DFT results

* polar orthorhombic (Pca21) Hf0.5Zr0.5O2 with La on 6.25% of the cation sites and P on 6.25% of the cation sites, stress-free, one quasi-random Hf14Zr14La2P2O64 cell: r2SCAN+rVV10 (remark: the polar phase is strongly distorted; a more distorted form of the stress-free polar phase is lower) effective coordination number of lanthanum 6.7, average bond length of La 2.380 Å, effective coordination number of hafnium 6.2, average bond length of Hf 2.114 Å, effective coordination number of zirconium 6.4, average bond length of Zr 2.141 Å
* monoclinic (P21/c) ZrO2 with La on 6.25% of the cation sites, compensating vacancies on 1.56% of the O sites and uncompensated vacancies on 3.12% of the O sites, stress-free, one quasi-random Zr30La2O61 cell: r2SCAN+rVV10 effective coordination number of lanthanum 5.6, average bond length of La 2.391 Å, effective coordination number of zirconium 6.4, average bond length of Zr 2.140 Å, effective coordination number of oxygen 3.3, average bond length of O 2.145 Å
* lanthanum-doped TiO₂ anatase with interstitial hydrogen (2 La in place of Ti and 2 H_int in 8 formula units), lowest in energy of the arrangements tried, relaxed to σ_ij = 0, P1̄ space group: r2SCAN+rVV10 (remark: not checked against measurements; the anatase cell is partly reconstructed) La effective coordination number 6.8, maximum displacement of lanthanum atoms from their ideal sites 0.74 Å, maximum displacement of oxygen atoms from their ideal sites 1.31 Å, average H bond length 0.973 Å, d_min of H bonds 0.973 Å, H effective coordination number 1
* tetragonal (P42/nmc) ZrO2 with La on 12.5% of the cation sites and compensating vacancies on 3.12% of the O sites, clamped to the polar phase's (001) plane at -2% biaxial strain, in its own lowest orientation, one quasi-random Zr28La4O62 cell: r2SCAN+rVV10 (remark: the tetragonal cell is distorted, and is tetragonal only on average) effective coordination number of lanthanum 7.5, average bond length of La 2.423 Å, effective coordination number of zirconium 6.7, average bond length of Zr 2.149 Å, effective coordination number of oxygen 3.4, average bond length of O 2.164 Å
* polar orthorhombic ZrO₂ (space group 29) with cation-site La at 6.25% and compensating O vacancies on 1.56% of the O sublattice, (001) film, equibiaxial strain +2%, one SQS realization, cell contents Zr₃₀La₂O₆₃: r2SCAN+rVV10 effective coordination number of lanthanum 6.6, average bond length of La 2.411 Å, effective coordination number of zirconium 6.4, average bond length of Zr 2.152 Å, effective coordination number of oxygen 3.2, average bond length of O 2.158 Å
* non-polar orthorhombic (Pbcn) HfO2 with La on 6.25% of the cation sites and compensating vacancies on 1.56% of the O sites, with the dopants filling adjacent cation planes in turn, normal to the polar phase's c axis, stress-free, Hf30La2O63 cell: r2SCAN+rVV10 effective coordination number of lanthanum 5.5, average bond length of La 2.361 Å, effective coordination number of hafnium 5.8, average bond length of Hf 2.082 Å, effective coordination number of oxygen 2.9, average bond length of O 2.088 Å
* tetragonal (P42/nmc) phase of Hf₀.₅Zr₀.₅O₂ with cation-site La on 3.12% of cation sites and anion-site F on 1.56% of anion sites, stress-free, Zr₁₆Hf₁₅LaO₆₃F SQS supercell, one configuration: r2SCAN+rVV10 effective coordination number of lanthanum 7.8, average bond length of La 2.404 Å, effective coordination number of hafnium 6.6, average bond length of Hf 2.137 Å, effective coordination number of zirconium 6.6, average bond length of Zr 2.150 Å
* ZrO₂ in the polar orthorhombic Pca2_1 structure with La replacing 12.5% and Ti replacing 6.25% of the cations, charge-balanced by vacancies on 3.12% of the O sites, stress-free, Zr₂₆La₄Ti₂O₆₂ SQS supercell, one configuration: r2SCAN+rVV10 (remark: the polar phase is strongly distorted) effective coordination number of lanthanum 7.3, average bond length of La 2.429 Å, effective coordination number of zirconium 6.5, average bond length of Zr 2.143 Å, effective coordination number of titanium 5.1, average bond length of Ti 1.950 Å